Computed values

r²SCAN run on tetragonal CsKTl2Cl4 (I4/mmm, #139) finished: magnetization M = 0.0 Bohr magnetons per atom
HSE run on hexagonal NaCaRe3O12 (P63/m, #176) finished: ΔEf = -1.9 eV atom⁻¹
r²SCAN run on orthorhombic VPSe3 (vanadium phosphorus triselenide) (Cmc21, #36) finished: maximum local moment m_max = 2.35 Bohr magnetons, μ_0M_s = 0.00 T, energy of the lowest non-ferromagnetic order relative to the ferromagnetic state = -188 meV per magnetic atom
HSE run on SrPa2O6 (C2/c) finished: ΔEf = -3.7 eV atom⁻¹
G0W0 from r2SCAN, before the exciton run on monoclinic K2Mo3O10 (potassium trimolybdate) (C2/c, #15) finished: theoretical QP gap Eg (G₀W₀, no e–h interaction) = 5.76 eV
r2SCAN+rVV10 run on orthorhombic Ca5Mn3O8 (F222, #22) finished: maximum local moment m_max = 4.23 Bohr magnetons, μ_0M_s = 0.00 T, energy of the lowest non-ferromagnetic order relative to the ferromagnetic state = -21 meV per magnetic atom
r2SCAN+rVV10 run on orthorhombic KPbF3 (Cmcm, #63) finished: D_calc = 5.48 g/cm³, formation energy ΔEcp relative to the most competing phases = 56 meV/atom, cohesive energy of the solid = 4.02 eV atom⁻¹
r2SCAN+rVV10 run on monoclinic HgTh2N2S2 (C2/m, #12) finished: shear modulus = 41.8 GPa, modulus of elasticity in tension = 107 GPa
r2SCAN+rVV10 run on cubic Cs2RbScBr6 (Fm-3m, #225) finished: cell volume per atom = 39 Å3/atom
r²SCAN run on Ni6AlSi (P4/mmm) finished: D_calc = 7.92 g/cm³, formation energy ΔEcp relative to the most competing phases = -1 meV/atom, cohesive energy of the solid = 4.95 eV atom⁻¹, density of states at the Fermi level = 0.66 per eV per atom
r2SCAN+rVV10 run on orthorhombic K4Ra2SnAs4 (Cmc21, #36) finished: magnetization M = 0.0 Bohr magnetons per atom
r2SCAN+U run on orthorhombic Ba2FeO4 (Cmce, #64) finished: maximum local moment m_max = 3.37 Bohr magnetons, μ_0M_s = 0.44 T, energy of the lowest non-ferromagnetic order relative to the ferromagnetic state = 1.3 meV per magnetic atom
GGA-PBEsol run on cubic Cs2NaGaF6 (Fm-3m, #225) finished: D_calc = 4.83 g/cm³
GGA-PBEsol run on trigonal Ni6H (P-31m, #162) finished: smallest principal value of the phonon-limited resistivity tensor at 300 K = 4.43 μΩ cm, mean spin polarisation of the phonon-limited current = 81 %, unsigned mean current spin polarisation with phonon scattering alone = 81 %, highest spin polarisation of the phonon-limited conductivity along any direction = 84 %
r2SCAN+U+rVV10 run on CrTiO3 (Cc) (remark: the magnetic order is undecided) finished: magnetization M = 0.4 Bohr magnetons per atom
HSE run on tetragonal LiSnTeI (P4/nmm, #129) finished: theoretical band gap = 0.6 eV
GGA-PBE run on Al4Si2C5 (R-3m) finished: ΔEf = -0.1 eV atom⁻¹
GGA-PBE run on rhombohedral V2BAs (R-3m, #166) finished: bulk modulus B0 = 170 GPa
r²SCAN run on tetragonal ThCo11 (I41/amd, #141) finished: magnetization M = 1.5 Bohr magnetons per atom
r²SCAN run on monoclinic Cu2Mn2SiTe5 (C2, #5) finished: D_calc = 5.36 g/cm³, cohesive energy of the solid = 3.31 eV atom⁻¹
GGA-PBE run on monoclinic MnFeP4 (P2/m, #10) finished: maximum local moment m_max = 0.98 Bohr magnetons, μ_0M_s = 0.15 T, abs((N_↑ − N_↓)/(N_↑ + N_↓)) at EF = 100 %, energy of the lowest non-ferromagnetic order relative to the ferromagnetic state = 16 meV per magnetic atom
HSE run on hexagonal SrHgPb (P63mc, #186) finished: theoretical band gap = 0.0 eV
r²SCAN run on triclinic AgRhF6 (P-1, #2) finished: D_calc = 5.01 g/cm³, formation energy ΔEcp relative to the most competing phases = -64 meV/atom, cohesive energy of the solid = 3.29 eV atom⁻¹
r2SCAN+rVV10 run on tetragonal V2OBr2 (I4/mmm, #139) finished: maximum local moment m_max = 1.96 Bohr magnetons, μ_0M_s = 0.00 T, energy of the lowest non-ferromagnetic order relative to the ferromagnetic state = -350 meV per magnetic atom